Calculated properties

Compound, Space group, Case, Theory, Remark, Surface energy [J/m^2]
intermetallic Fe5CoNi4, No. 83, "(101) surface, 8.9 Å thick layer", PBEsol, -, 3.0
CaGeO3 perovskite, Pnma, "(001) surface, 7.9 Å film", MACE-MPA-0 (machine-learned potential), -, 1.0
strontium platinum silicide (SrPt2Si), No. 180, "(11-20) surface, 10.3 Å thick layer", PET-OMAD-S (machine-learned potential), -, 1.4
TiV2Cr, P4/mmm, "(110) surface, 8.3 Å film", mBEEF, doubtful: it includes the strain energy of another functional's geometry, 2.2
Ba2AuO2Br, R-3m, "(11-20) surface, 6.4 Å film", HSE06, -, 0.5
strontium rhodium antimonide (Sr2Rh3Sb4), No. 69, "(001) surface, 6.6 Å thick layer", r2SCAN, -, 0.3
bismuth sulfide (Bi2S3), No. 167, "(0001) surface, 6.2 Å thick layer", HSE12, doubtful: it includes the strain energy of another functional's geometry, 0.3
intermetallic TaCo2Ni, No. 119, "(100) surface, 3.6 Å thick layer", PBEsol+SOC, -, 3.0
intermetallic MnFe4Co, No. 156, "(11-20) surface, 3.6 Å thick layer", HSE06, doubtful: it includes the strain energy of another functional's geometry, 3.5
intermetallic Ta2W5, No. 166, "(0001) surface, 19.3 Å thick layer", LDA, doubtful: it includes the strain energy of another functional's geometry, 3.8
ZrCuGa, Pnma, "(100) surface, 9.7 Å film", HISS, doubtful: it includes the strain energy of another functional's geometry, 2.2
rubidium osmium fluoride (Rb2OsF6), No. 225, "(111) surface, 14.9 Å thick layer", SevenNet-l3i5 (machine-learned potential), -, 0.1
scandium gallium nitride (Sc6Ga2N), No. 225, "(111) surface, 20.1 Å thick layer", r²SCAN+rVV10, -, 1.5
Hf2NbAg, P4/mmm, "(110) surface, 9.5 Å film", r²SCAN+D3(BJ)+SOC, doubtful: it includes the strain energy of another functional's geometry, 2.2
HfPdGa2, Pnma, "(100) surface, 13.0 Å film", HSE12s+SOC, doubtful: it includes the strain energy of another functional's geometry, 1.9
Sr2MgZn, P4/mmm, "(110) surface, 5.5 Å film", rMS-RPBEl, doubtful: it includes the strain energy of another functional's geometry, 0.4
intermetallic Ag3Cu7, No. 123, "(110) surface, 8.0 Å thick layer", HSE12s, doubtful: it includes the strain energy of another functional's geometry, 1.0
bismuth gallium oxide (Bi3GaO6), No. 14, "(001) surface, 16.2 Å thick layer", LDA, doubtful: it includes the strain energy of another functional's geometry, 1.1
vanadium sulfide (VS), No. 187, "(11-20) surface, 7.8 Å thick layer", LDA, doubtful: it includes the strain energy of another functional's geometry, 1.9
roterbärite (CuPdBiSe3), -, "(010) surface, 11.9 Å thick layer", PBEsol, -, 0.6
intermetallic Pd4Ag3, No. 139, "(101) surface, 8.3 Å thick layer", rev-vdW-DF2, doubtful: it includes the strain energy of another functional's geometry, 1.6
yttrium nickel germanide (YNi6Ge6), No. 191, "(10-11) surface, 11.5 Å thick layer", LDA, doubtful: it includes the strain energy of another functional's geometry, 1.6
intermetallic MgHfIr2, No. 123, "(110) surface, 6.8 Å thick layer", LDA, doubtful: it includes the strain energy of another functional's geometry, 2.5
K2Hg2AsSb, No. 156, "(11-20) surface, 7.0 Å thick layer", PBEsol, -, 0.4